Calculated properties

At the PBEsol ΔSCF on r2SCAN+rVV10 geometries level, a surface Ti atom (bonded to 5 N, and to 2 C of the adsorbate; 0.1 Å below the adsorbate-free surface's top heavy atom) beside intact adsorbed thiophene on clean TiN(100) slab (adsorbed at an areal density of 0.86/nm²) (remark: its lab check passed, but had no case like this; its calibration, in a metal, may not carry over) shows a Ti 2p3/2 core-electron binding energy (CEBE) from E$_F$ on a scale anchored to one measured line of 454.87 eV.
At the RPBE ΔSCF on r2SCAN+rVV10 geometries level, a surface Ti atom (bonded to 7 Si, and to O of the adsorbate; level with the adsorbate-free surface's top heavy atom) beside intact adsorbed acetone on clean C54 TiSi$_2$(001) surface (adsorbed at an areal density of 0.64/nm²) (remark: its lab check passed, but had no case like this; the thin slab distorts; the surface is metastable, as it has a lower form; its calibration, in a metal, may not carry over) shows a Ti 2p3/2 core-electron binding energy (CEBE) from E$_F$ on a scale anchored to one measured line of 453.93 eV.